Simulation summary

Calculations on rubidium lanthanum zirconium selenide (Rb<sub>3</sub>La<sub>3</sub>ZrSe<sub>8</sub>) (R-3m) with r2SCAN+rVV10 yield an absolute value of eQV_zz/h at the lanthanum nucleus of 32.2 MHz, a maximum lanthanum nuclear quadrupole resonance (NQR) frequency of 6.90 MHz, a V<sub>zz</sub> at the Zr nucleus of 0.48 ×10²¹ V/m², a Zr-site field-gradient asymmetry parameter of 0.00, an absolute value of eQV_zz/h at the zirconium nucleus of 2.05 MHz and a maximum zirconium nuclear quadrupole resonance (NQR) frequency of 0.614 MHz.